Calculated properties

crystal; system; theory; remark; initial-state Ga 1s binding-energy shift (relative to its element's mean in the defect-free film) [eV]; initial-state Ga 1s binding-energy shift (relative to the same atom without the defect) [eV]
amorphous In-Ga-Zn oxide (In:Ga:Zn = 1:4:1); "Ga atom (bonded to 5 O; 2.42 Å from the defect) at interstitial H (charge +1; as a hydroxyl; nearest metals Ga at 2.4 Å, Ga at 2.6 Å, In at 2.6 Å, Ga at 2.8 Å and Ga at 2.9 Å)"; r2SCAN meta-GGA; "not checked against measurements; a learned potential made the glass; includes a lasting rearrangement of the glass; without the cell's charged background, about 0.2 eV higher per unit of positive charge; with the core hole its sign may differ"; 0.13; -0.08
amorphous oxide with a metal composition of In:Ga:Zn = 1:3:2; "Ga atom (bonded to 5 O; 3.97 Å from the defect) at interstitial H (charge -1; as H on metal; nearest metals In at 1.7 Å, Zn at 1.9 Å, Ga at 2.3 Å, Ga at 2.9 Å and In at 3.3 Å)"; r2SCAN meta-GGA; "not checked against measurements; a learned potential made the glass; usually not the lowest form at this charge; without the cell's charged background, about 0.2 eV higher per unit of positive charge; with the core hole its sign may differ"; 0.01; -0.03
a-In-Ga-O (cation ratio In:Ga = 1:1); "Ga atom (bonded to 4 O; to 5 O without the defect; 2.44 Å from the defect) at interstitial H (charge -1; as a hydroxyl; nearest metals Ga at 2.4 Å, Ga at 2.4 Å, Ga at 2.6 Å, In at 2.9 Å and In at 3.1 Å)"; r2SCAN meta-GGA; "not checked against measurements; a learned potential made the glass; it may ionize in a larger cell; metals trap two of the electrons, and in HSE06 such forms are almost never as stable as charge +1; includes a lasting rearrangement of the glass; without the cell's charged background, about 0.2 eV higher per unit of positive charge; with the core hole its sign may differ"; 0.22; 0.34
a-InGaZnO4 (low density, 4.75 g/cc); "Ga atom (bonded to 4 O; 3.56 Å from the defect) at interstitial H (charge -1; as a hydroxyl; nearest metals Zn at 2.5 Å, Zn at 2.5 Å, Zn at 3.2 Å, Ga at 3.6 Å and In at 3.6 Å)"; r2SCAN meta-GGA; "not checked against measurements; a learned potential made the glass; metals trap two of the electrons, and in HSE06 such forms are almost never as stable as charge +1; without the cell's charged background, about 0.2 eV higher per unit of positive charge; with the core hole its sign may differ"; -0.41; -0.12
Ga2O3 in the amorphous phase; "Ga atom (bonded to 6 O; 3.98 Å from the defect) at an O vacancy (charge +2; the missing O was bonded to 3 Ga; nearest metals Ga at 2.4 Å, Ga at 2.5 Å, Ga at 2.6 Å, Ga at 3.5 Å and Ga at 3.5 Å)"; r2SCAN meta-GGA; "not checked against measurements; a learned potential made the glass; includes a lasting rearrangement of the glass; without the cell's charged background, about 0.2 eV higher per unit of positive charge; with the core hole its sign may differ"; -0.39; 0.11
amorphous In-Ga-Zn oxide (In:Ga:Zn = 1:3:6); "Ga atom (bonded to 4 O; to 5 O without the defect; 3.79 Å from the defect) at an O vacancy (charge +2; the missing O was bonded to 1 Ga and 2 Zn; nearest metals Ga at 1.8 Å, Zn at 2.6 Å, Zn at 3.0 Å, Zn at 3.3 Å and Zn at 3.5 Å)"; r2SCAN meta-GGA; "not checked against measurements; a learned potential made the glass; includes a lasting rearrangement of the glass; without the cell's charged background, about 0.2 eV higher per unit of positive charge; with the core hole its sign may differ"; 0.31; 0.31
a-Ga-Zn-O (cation ratio Ga:Zn = 1:1); "Ga atom (bonded to 4 O; 2.98 Å from the defect) at an O vacancy (charge +2; the missing O was bonded to 1 Ga and 3 Zn; nearest metals Ga at 2.1 Å, Zn at 2.2 Å, Zn at 2.2 Å, Zn at 2.2 Å and Ga at 3.0 Å)"; r2SCAN meta-GGA; "not checked against measurements; a learned potential made the glass; includes a lasting rearrangement of the glass; without the cell's charged background, about 0.2 eV higher per unit of positive charge; with the core hole its sign may differ"; 0.30; 0.26
amorphous oxide with a metal composition of In:Ga:Zn = 3:2:1; "Ga atom (bonded to 4 O; 3.80 Å from the defect) at an O vacancy holding one H (charge +1; as H on metal; the missing O was bonded to 2 In, 1 Ga and 1 Zn; nearest metals Ga at 1.9 Å, Zn at 2.5 Å, In at 2.7 Å, In at 3.1 Å and In at 3.6 Å)"; r2SCAN meta-GGA; "not checked against measurements; a learned potential made the glass; without the cell's charged background, about 0.2 eV higher per unit of positive charge; with the core hole its sign may differ"; -0.01; 0.10
a-Ga-Zn-O (cation ratio Ga:Zn = 5:1); "Ga atom (bonded to 5 O; 2.55 Å from the defect) at interstitial H (charge -1; as a hydroxyl; nearest metals Ga at 2.4 Å, Ga at 2.6 Å, Ga at 2.6 Å, Ga at 2.8 Å and Zn at 2.8 Å)"; r2SCAN meta-GGA; "not checked against measurements; a learned potential made the glass; it may ionize in a larger cell; metals trap two of the electrons, and in HSE06 such forms are almost never as stable as charge +1; includes a lasting rearrangement of the glass; without the cell's charged background, about 0.2 eV higher per unit of positive charge; with the core hole its sign may differ"; 0.04; 0.20
amorphous In-Ga-Zn oxide (In:Ga:Zn = 1:1:2); "Ga atom (bonded to 4 O; to 5 O without the defect; 3.97 Å from the defect) at interstitial H (charge -1; as H on metal; nearest metals Ga at 1.7 Å, In at 1.9 Å, Zn at 2.7 Å, In at 3.1 Å and Zn at 3.2 Å)"; r2SCAN meta-GGA; "not checked against measurements; a learned potential made the glass; usually not the lowest form at this charge; without the cell's charged background, about 0.2 eV higher per unit of positive charge; with the core hole its sign may differ"; 0.35; 0.23
amorphous oxide with a metal composition of In:Ga:Zn = 2:1:2; "Ga atom (bonded to 5 O; 3.61 Å from the defect) at an O vacancy (charge +2; the missing O was bonded to 2 In and 1 Zn; nearest metals In at 2.1 Å, In at 2.4 Å, Zn at 2.7 Å, Ga at 3.1 Å and Zn at 3.4 Å)"; r2SCAN meta-GGA; "not checked against measurements; a learned potential made the glass; without the cell's charged background, about 0.2 eV higher per unit of positive charge; with the core hole its sign may differ"; 0.23; 0.13
amorphous In-Ga-Zn oxide (In:Ga:Zn = 3:1:2); "Ga atom (bonded to 4 O; 2.94 Å from the defect) at an O vacancy (charge 0; the missing O was bonded to 2 In and 1 Ga; nearest metals In at 1.5 Å, In at 1.6 Å, Ga at 2.9 Å, Ga at 3.1 Å and In at 3.4 Å)"; r2SCAN meta-GGA; "not checked against measurements; a learned potential made the glass; it may ionize in a larger cell; includes a lasting rearrangement of the glass; with the core hole its sign may differ"; -0.17; -0.19